Computed values

| formula | system | method | remark | result |
|---|---|---|---|---|
| amorphous Ga-Zn mixed oxide with a molar Ga-to-Zn ratio of 2:1 | O atom (bonded to 2 Ga and 1 Zn at 1.82 to 2.02 Å), defect-free quenched configuration #3 | r²SCAN with semicore states | such values missed their lab check; a learned potential made the glass | ¹⁷O quadrupole coupling constant (C_Q) 4.08 MHz |
| amorphous multicomponent oxide with In, Ga and Zn cations in a mole ratio of 1:4:1 | O atom (bonded to 1 In, 1 Ga and 1 Zn at 1.79 to 2.09 Å), defect-free quenched configuration #5 | LAK on r²SCAN geometries | such values missed their lab check; a learned potential made the glass | ¹⁷O quadrupole coupling constant (C_Q) 3.41 MHz |
| amorphous In-Ga mixed oxide with a molar In-to-Ga ratio of 1:1 | O atom (neighbours Ga at 1.85 Å (which has 4 O), Ga at 1.88 Å (5 O), In at 2.21 Å (5 O); 3.9 Å from the defect) at an O vacancy (charge +2; the missing O was bonded to 2 In and 1 Ga; nearest metals In at 2.1 Å, In at 2.7 Å, Ga at 3.0 Å, Ga at 3.0 Å and Ga at 3.2 Å) | HSE06 on r²SCAN geometries | such values missed their lab check; a learned potential made the glass; includes a lasting rearrangement of the glass | ¹⁷O quadrupole coupling constant (C_Q) -4.01 MHz; electric-field-gradient (EFG) asymmetry η 0.73 |
| amorphous In-Ga mixed oxide with a molar In-to-Ga ratio of 2:1 | O atom (bonded to 4 In; 3.18 Å from the defect) at interstitial H (charge -1; as a hydroxyl; nearest metals In at 2.5 Å, In at 2.6 Å, In at 2.7 Å, Ga at 2.8 Å and Ga at 3.1 Å) | LAK on r²SCAN geometries | such values missed their lab check; a learned potential made the glass; metals trap two of the electrons, and in HSE06 such forms are almost never as stable as charge +1; includes a lasting rearrangement of the glass | ¹⁷O quadrupole coupling constant (C_Q) 2.05 MHz |
| amorphous Ga-Zn mixed oxide with a molar Ga-to-Zn ratio of 1:1 | O atom (bonded to 2 Ga and 2 Zn; to 2 Ga and 1 Zn without the defect; 1.59 Å from the defect) at an O vacancy (charge +2; the missing O was bonded to 3 Ga; nearest metals Ga at 1.8 Å, Ga at 1.8 Å, Ga at 2.3 Å, Zn at 3.3 Å and Zn at 3.4 Å) | LAK on r²SCAN geometries | such values missed their lab check; a learned potential made the glass; includes a lasting rearrangement of the glass | ¹⁷O quadrupole coupling constant (C_Q) -2.98 MHz |
| amorphous In-Ga oxide (In:Ga = 1:2) | O atom (bonded to 3 Ga; 3.70 Å from the defect) at interstitial H (charge -1; as a hydroxyl; nearest metals Ga at 2.4 Å, Ga at 2.6 Å, In at 2.6 Å, Ga at 2.7 Å and In at 3.0 Å) | LAK on r²SCAN geometries | such values missed their lab check; a learned potential made the glass; metals trap two of the electrons, and in HSE06 such forms are almost never as stable as charge +1 | ¹⁷O quadrupole coupling constant (C_Q) 5.78 MHz |
| amorphous multicomponent oxide with In, Ga and Zn cations in a mole ratio of 4:1:1 | O atom (bonded to 3 In and 1 Ga; 3.37 Å from the defect) at an O vacancy holding one H (charge +1; as H on metal; the missing O was bonded to 4 In; nearest metals In at 2.1 Å, In at 2.3 Å, In at 2.5 Å, In at 2.6 Å and Ga at 3.3 Å) | DFT (r2SCAN) | such values missed their lab check; a learned potential made the glass | ¹⁷O quadrupole coupling constant (C_Q) -2.56 MHz; electric-field-gradient (EFG) asymmetry η 0.70 |
| amorphous In-Zn mixed oxide with a molar In-to-Zn ratio of 1:2 | O atom (bonded to 4 Zn; 3.09 Å from the defect) at an O vacancy (charge 0; the missing O was bonded to 1 In and 3 Zn; nearest metals Zn at 1.6 Å, In at 1.6 Å, Zn at 2.2 Å, Zn at 2.8 Å and In at 3.3 Å) | DFT (r2SCAN) | such values missed their lab check; a learned potential made the glass; it may ionize in a larger cell | ¹⁷O quadrupole coupling constant (C_Q) 1.33 MHz; electric-field-gradient (EFG) asymmetry η 0.75 |
| amorphous In-Ga-Zn oxide (In:Ga:Zn = 3:2:1) | O atom (bonded to 1 In, 1 Ga and 2 Zn; 2.81 Å from the defect) at an O vacancy with one H 2.8 Å away (charge -1; as H on metal; the missing O was bonded to 4 In; the metals nearest to the vacant site are In at 1.7 Å, In at 2.0 Å, In at 2.2 Å, In at 2.4 Å and Ga at 3.4 Å) | LAK on r²SCAN geometries | such values missed their lab check; a learned potential made the glass; it may ionize in a larger cell; metals trap two of the electrons, and in HSE06 such forms are almost never as stable as charge +1 | ¹⁷O quadrupole coupling constant (C_Q) 3.40 MHz |
| amorphous In-Ga-Zn oxide (In:Ga:Zn = 1:1:2) | O atom (bonded to 2 In and 2 Zn; 2.74 Å from the defect) at an O vacancy with one H 3.1 Å away (charge -1; as H on metal; the missing O was bonded to 1 In, 1 Ga and 2 Zn; the metals nearest to the vacant site are In at 1.7 Å, In at 2.1 Å, Zn at 2.2 Å, Ga at 2.7 Å and Zn at 3.2 Å) | HSE06 on r²SCAN geometries | such values missed their lab check; a learned potential made the glass; metals trap two of the electrons, and in HSE06 such forms are almost never as stable as charge +1; includes a lasting rearrangement of the glass | ¹⁷O quadrupole coupling constant (C_Q) -2.88 MHz |
| amorphous Ga-Zn mixed oxide with a molar Ga-to-Zn ratio of 5:1 | O atom (bonded to 2 Ga and 1 Zn at 1.86 to 2.01 Å), defect-free quenched configuration #8 | r²SCAN with semicore states | such values missed their lab check; a learned potential made the glass; the sign means little, as η is near 1 | ¹⁷O quadrupole coupling constant (C_Q) 4.49 MHz |
| amorphous Ga-Zn mixed oxide with a molar Ga-to-Zn ratio of 1:2 | O atom (bonded to 2 Ga and 1 Zn; 3.61 Å from the defect) at an O vacancy (charge 0; the missing O was bonded to 1 Ga and 3 Zn; nearest metals Ga at 1.4 Å, Zn at 2.0 Å, Zn at 2.4 Å, Zn at 2.5 Å and Ga at 3.4 Å) | LAK on r²SCAN geometries | such values missed their lab check; a learned potential made the glass; includes a lasting rearrangement of the glass | ¹⁷O quadrupole coupling constant (C_Q) 5.57 MHz |